crystal	symmetry	case	functional	remark	threshold displacement energy for any permanent damage [eV]	displacement threshold energy Ed for creating a Frenkel pair of any atom [eV]
GaAs	F-43m	recoil event initiated on the arsenic sublattice, bonded to 4 Ga, 144-atom cell at 0 K, kicked along [0.17 -1 0.01], 48° from pointing at a bonded neighbour, on a line that passes 1.6 Å from the Ga atom 4.4 Å ahead	r2SCAN molecular dynamics	not checked against measurements	15.0	15.0
Si	Fd-3m	recoil event initiated on the silicon sublattice, bonded to 4 Si, 144-atom cell at 0 K, kicked along [-1 -0.32 -0.49], 54° from pointing at a bonded neighbour, on a line that passes 0.6 Å from the Si atom 4.5 Å ahead	r2SCAN molecular dynamics	not checked against measurements; may be too low, as the damage wasn't relaxed	15.0	15.0
HfO2	-	recoil event initiated on the oxygen sublattice, monoclinic baddeleyite structure, axes a < b < c, β = 99°, bonded to 3 Hf, 192-atom cell at 0 K, kicked along [-1 -0.35 0.36], 68° from pointing at a bonded neighbour, on a line that passes 0.8 Å from the Hf atom 3.5 Å ahead	r2SCAN molecular dynamics	this method missed its lab check in oxides	34.2	34.2
SiC	P63mc	recoil event initiated on the carbon sublattice, 4H polytype, on one of the polytype's inequivalent sites, bonded to 4 Si, 192-atom cell at 0 K, kicked along [-0.03 -0.97 1 0.8], 57° from pointing at a bonded neighbour, on a line that passes 1.6 Å from the Si atom 4.1 Å ahead	r2SCAN molecular dynamics	not checked against measurements	21.6	21.6
Si3N4	-	recoil event initiated on the nitrogen sublattice, β-Si3N4 structure, off the threefold axes, bonded to 3 Si, 182-atom cell at 0 K, kicked along [0.21 -0.78 0.57 1], 27° from pointing at a bonded neighbour, on a line that passes 0.8 Å from the Si atom 1.5 Å ahead	r2SCAN molecular dynamics	not checked against measurements	23.7	23.7